Calculated properties

ordered InSe<sub>0.5</sub>S<sub>0.5</sub>, atomically thin sheet, bilayer, parallel stacking, Se above a hollow site; PBE+D3(BJ) (remark: doubtful); IP 6.02 eV
SnS2, sheet, two layers, turned 180°, S over Sn; PBEsol+D3; IP 6.80 eV
MoSeTe, atomically thin sheet, double layer, interlayer rotation 180°, Se at the Te top site; LDA (remark: doubtful); IP 4.41 eV
Cd<sub>2</sub>AsI, atomically thin sheet; LDA (remark: doubtful); IP 4.51 eV
MoS<sub>2</sub>, atomically thin sheet; rSCAN; IP 6.17 eV
GaTe, atomically thin sheet, 2L, θ = 180°, Te-over-hollow registry; PBE0@PBE; IP 5.40 eV
GeSe, atomically thin sheet, 2L, θ = 180°, Ge-over-hollow registry; r2SCAN (remark: doubtful); IP 5.74 eV
CdI<sub>2</sub>, atomically thin sheet, bilayer, one layer rotated by 180°, I directly above I; r2SCAN; IP 6.58 eV
SnSe<sub>2</sub>, atomically thin sheet; PBE+D3(BJ); IP 5.96 eV
InSbSe2Te, sheet, two layers, parallel, Te over Se; HSE06 (remark: doubtful); IP 5.95 eV
MoSSe, atomically thin sheet, bilayer, parallel stacking, S above a hollow site; vdW-DF-C09 (remark: doubtful); IP 4.62 eV
PtSSe, atomically thin sheet; LDA (remark: doubtful); IP 6.23 eV
WSeTe, atomically thin sheet, double layer, interlayer rotation 180°, Se at the W top site; LDA (remark: doubtful); IP 4.18 eV
GaS, atomically thin sheet; PBE+D3(BJ); IP 6.31 eV
MoTe<sub>2</sub>, atomically thin sheet, bilayer, parallel stacking, Te above a hollow site; LDA (remark: doubtful); IP 5.00 eV
WS<sub>2</sub>, atomically thin sheet, 2L, parallel orientation, S eclipsing S; PBEsol; IP 5.56 eV